Simulation summary

optB88-vdW predicts that K2LiIrCl6 in I4/m (remark: doubtful: it includes the strain energy of another functional's geometry) has a formation energy of -1.61 eV/atom.
MS-PBEl gives YRhP in P-62m (remark: doubtful: it includes the strain energy of another functional's geometry) a formation energy of -1.24 eV/atom.
DFT (LDA) predicts that MgY2SnN4 in I-42m has a formation energy of -1.30 eV/atom.
DFT-r2SCAN gives CsRbBi2S4 in C2 a formation energy of -0.89 eV/atom.
SevenNet-l3i5 (machine-learned potential) predicts that copper cobalt tin selenide in I-42m has a formation energy of -0.24 eV/atom.
MS-PBEl gives BaRh2Ga in R-3m a formation energy of -0.44 eV/atom.
DFT-HSE06 predicts that VTaP2 in P-3m1 has a formation energy of -0.96 eV/atom.
PET-OMat-S (machine-learned potential) gives NaBaAgSnS4 in I-4 a formation energy of -0.98 eV/atom.
DFT-PBEsol gives In3Ga2AlSb6 in Pmm2 a formation energy of -0.08 eV/atom.
r²SCAN+D3(BJ)-ATM predicts that MgY2SiN4 in I-42m has a formation energy of -1.38 eV/atom.
DFT (LDA) predicts that LiAgTa2S6 in R3 has a formation energy of -0.88 eV/atom.
DFT-PBEsol predicts that K2HgBr3Cl in Cm has a formation energy of -1.34 eV/atom.
AM05 predicts that Au2B in P63/mmc has a formation energy of 0.46 eV/atom.
DFT-HSE06 predicts that KMgAgTe2 in I-4m2 (remark: doubtful: it includes the strain energy of another functional's geometry) has a formation energy of -0.89 eV/atom.
SevenNet-l3i5 (machine-learned potential) predicts that BaPbMgO2Br2 in Cm has a formation energy of -1.95 eV/atom.
DFT-HSE06 gives LaPdHgGa2 in I-4m2 a formation energy of -0.71 eV/atom.
vdW-DF-cx predicts that Ti4CoCu3 in P4mm (remark: doubtful: it includes the strain energy of another functional's geometry) has a formation energy of -0.15 eV/atom.
DFT-HSE06 predicts that NiAg3 in Pmmm has a formation energy of 0.22 eV/atom.
DFT-HSE06 predicts that Ni2CuZn4 in I4/mmm has a formation energy of -0.15 eV/atom.
DFT-r2SCAN gives Sc4Bi2AsTe in Cmmm a formation energy of -1.16 eV/atom.
DFT-PBEsol predicts that Au5Cu in P4/mmm has a formation energy of -0.03 eV/atom.
DFT-PBEsol predicts that Ba3Mg2Zn in P4/mmm has a formation energy of -0.09 eV/atom.
DFT-HSE06 predicts that Lu2BiSbO6 in R3 (remark: doubtful: it includes the strain energy of another functional's geometry) has a formation energy of -2.43 eV/atom.
DFT-r2SCAN predicts that CdNbNi2 in P4/mmm has a formation energy of -0.05 eV/atom.